Compound & Symmetry & System & Theory & Remark & Volume [Å³ per atom] \\
\hline
monoclinic Bi₃Sb & Pm, No. 6 & +1.5% uniaxial strain along [001] & LDA & - & 33.5 \\
orthorhombic Pb₄Zr₂Sb₂O₁₃ & Imm2, No. 44 & -2.4% uniaxial strain along [100] & PBEsol & - & 14.3 \\
rhombohedral YCoO₃ (yttrium cobaltite) & R-3c, No. 167 & - & PBEsol & - & 10.0 \\
trigonal CaZnO₂ & P3m1, No. 156 & -4.5% biaxial strain in the (11-20) plane & rigid-ion Morse (force field) & - & 14.8 \\
rhombohedral GeSc₂Se₂Te₂ & R3m, No. 160 & - & PBE+D3(BJ) & - & 26.7 \\
trigonal CoAuCu₂Sn₄ & P3m1, No. 156 & - & PET-OMat-S (machine-learned potential) & - & 19.7 \\
trigonal ScTaInC & P-3m1, No. 164 & P3m1 order with 0% unlike pairs & PBEsol & - & 16.5 \\
tetragonal InGa₂P₃ & I-4m2, No. 119 & - & r2SCAN & - & 22.0 \\
SnSiGe2 & I-42d & - & r2SCAN & - & 24.7 \\
tetragonal Co₂Ir & I4/mmm, No. 139 & - & PW91 & - & 12.2 \\
monoclinic TiNbCo₂Si₂ & P2₁/m, No. 11 & - & PBEsol & - & 12.9 \\
hexagonal SrW₆O₁₈ & P6/mmm, No. 191 & - & PBEsol & - & 14.5 \\
orthorhombic TaNbO₅ & Pmn2₁, No. 31 & -1.5% biaxial strain in the (001) plane & LDA & - & 13.4 \\
tetragonal KScSn₂O₆ & P4/mmm, No. 123 & at 12 GPa & MACE-MPA-0+D3(BJ) (machine-learned potential) & - & 12.1 \\
tetragonal Sc₂Ru₃Fe₃C₂ & P-4m2, No. 115 & - & r2SCAN & doubtful & 12.8 \\
orthorhombic ordered Si₀.₅Ge₀.₅ & Ama2, No. 40 & -2% uniaxial strain along [010] & Tersoff (force field) & - & 21.1 \\